With r2SCAN on r2SCAN+rVV10 geometries, we obtain for an N atom (in C8H24N4Ta; bonded to 2 C and Ta; accepting an H bond from O; one of 4 alike) of reacted Ta(NMe2)5 (split into C8H24N4Ta (on O) and C2H6N (on Si)) on dried a-SiO2 slab with a free OH coverage of 1.4 nm⁻² and strained Si exposed at the surface (adsorbate coverage of 0.69 per nm²) (remark: one small patch, and a learned potential made the glass; the surface is metastable, as it has a lower form; other products may be lower) a Bader charge of N (ground state) of -1.25 e, a Bader charge of N (with the core hole, counting its charge) of -1.19 e, an adsorbate's gain of Bader electrons with the core hole (which overstates the charge transfer) of 0.13 and a range of the initial-state N 1s shifts over the like atoms (highest less lowest) of 0.40 eV.

With transition-state theory with Eckart tunneling on ωB97M-V//ωB97X-D3(BJ), we obtain for the gas-phase ligand exchange Ru(C2H5)Cp(CO)2 + AlH3 → RuHCp(CO)2 + AlH2(C2H5) (remark: not checked against measurements) a log10 of the rate constant in cm³ molecule⁻¹ s⁻¹ (100 °C, high-pressure limit) of -28.0, a log10 of the rate constant in cm³ molecule⁻¹ s⁻¹ (200 °C, high-pressure limit) of -25.0, a log10 of the rate constant in cm³ molecule⁻¹ s⁻¹ (300 °C, high-pressure limit) of -23.0 and a log10 of the rate constant in cm³ molecule⁻¹ s⁻¹ (400 °C, high-pressure limit) of -21.6.

With scalar-relativistic r2SCAN, we obtain for an isolated neutral Cu–W atom pair (state: lowest found, energy reference: free atoms) (remark: not checked against measurements; lacks spin-orbit coupling, which matters here) an interaction energy (1.6 Å apart) of 6.994 eV, an interaction energy (1.8 Å apart) of 1.386 eV, an interaction energy (2 Å apart) of -0.950 eV and an interaction energy (2.2 Å apart) of -1.809 eV.

Calculations on Cp adsorbed on Sc/Si-terminated ScSi(010) (axes c < a < b) with r2SCAN+rVV10//rev-vdW-DF2 (remark: the same calculation in rev-vdW-DF2 missed its lab check) yield a formation energy (against CH4(g) and H2(g)) of 4.65 eV.

With r2SCAN ΔSCF on r2SCAN+rVV10 geometries, we obtain for a Si atom (bonded to 3 H and N, and to O of the surface) of intact adsorbed trisilylamine on amorphous InGaZnO4 surface with OH at an areal density of 6.9 nm⁻² (adsorbate coverage of 0.86 per nm²) (remark: not checked against measurements; one small patch, and a learned potential made the glass; the surface is metastable, as it has a lower form; at best metastable, as a reacted form is lower) a core-level Si 2p3/2 binding-energy shift (relative to Si bonded to 3 H and N in gaseous SiH3(NSi2H6)) of -1.38 eV, an initial-state part of the Si 2p3/2 shift (relative to Si bonded to 3 H and N in gaseous SiH3(NSi2H6)) of -0.15 eV and a final-state (screening) part of the Si 2p3/2 shift (relative to Si bonded to 3 H and N in gaseous SiH3(NSi2H6)) of -1.23 eV.

With LAK on r2SCAN geometries, we obtain for a Zn atom (bonded to 5 O; 2.90 Å from the defect) at interstitial H (charge -1; as H on metal; nearest metals In at 1.9 Å, In at 1.9 Å, Zn at 2.8 Å, Zn at 2.9 Å and In at 3.1 Å) in amorphous indium-zinc oxide (5:1 In:Zn) (remark: such values missed their lab check; a learned potential made the glass; usually not the lowest form at this charge; includes a lasting rearrangement of the glass) a quadrupole coupling C_Q of ⁶⁷Zn of -21.5 MHz.

With r2SCAN meta-GGA, we obtain for a Zn atom (bonded to 4 O at 1.91 to 1.99 Å) in amorphous In-Ga-Zn oxide (In:Ga:Zn = 2:1:2) (defect-free, quenched sample 1) (remark: such values missed their lab check; a learned potential made the glass) a quadrupole coupling C_Q of ⁶⁷Zn of -10.0 MHz and a field-gradient asymmetry η of 0.44.

Calculations on the reaction N-H* + Si2Cl6 → N-SiCl3* + SiHCl3 on a-Si3N4 with 4.3 NH2/nm² and 4.3 NH/nm² (cell footprint 1.16 nm², gas pressure set to 10 Pa) with transition-state theory on rev-vdW-DF2//r2SCAN+rVV10 (remark: this method missed its lab check on sticking probabilities; a higher saddle may lie on the way; includes a surface proton's move; its edge-sharing tetrahedra may be unusually reactive; one patch of a glass that a learned potential made; the slab has a lower form; with estimated vibrations) yield a log10 of the rate constant of the reaction from the adsorbed state in s⁻¹ (250 °C) of 6.3.

With PBEsol ΔSCF on r2SCAN+rVV10 geometries, we obtain for a C atom (in C2H5; bonded to 3 H and C) of reacted GaEt3 (split into C4H10ClGa (with Cl from the slab, with no bond to the surface) and C2H5 (on Si)) on 2×1-reconstructed Si(100) slab with both atoms of every dimer singly Cl-terminated (adsorbate coverage of 0.85 per nm²) (remark: not checked against measurements; other products may be lower) a core-level C 1s binding-energy shift (relative to C bonded to 3 H and C in gaseous GaEt3) of -0.79 eV.

Calculations on a Ga atom (bonded to 4 O; 2.95 Å from the defect) at an O vacancy (charge 0; the missing O was bonded to 4 Zn; nearest metals Zn at 1.5 Å, Zn at 1.5 Å, Zn at 1.8 Å, Ga at 2.9 Å and Zn at 3.0 Å) in amorphous gallium-zinc oxide (1:2 Ga:Zn) with r2SCAN meta-GGA (remark: such values missed their lab check; a learned potential made the glass) yield a quadrupole coupling C_Q of ⁷¹Ga of -10.7 MHz and a field-gradient asymmetry η of 0.67.

Calculations on m-phase Hf0.5Zr0.5O2 (P21/c) with a carbon content of 3.12% of all cations (relaxed lattice parameters and positions (zero stress), one Zr16Hf15CO64 SQS, no configurational averaging) with DFT-LDA (remark: not checked against measurements) yield a shortest edge of the pseudocubic cell of 5.087 Å, a middle edge of the pseudocubic cell of 5.141 Å and a longest edge of the pseudocubic cell of 5.248 Å.

With r2SCAN+rVV10, we obtain for the polar o-phase of HfO2 (Pca2₁) (in-plane cell vectors of the polar phase's (111) plane scaled by -1% biaxial strain, own orientation of lowest energy) (remark: not checked against measurements) a shortest edge of the pseudocubic cell of 4.999 Å, a middle edge of the pseudocubic cell of 5.027 Å and a longest edge of the pseudocubic cell of 5.207 Å.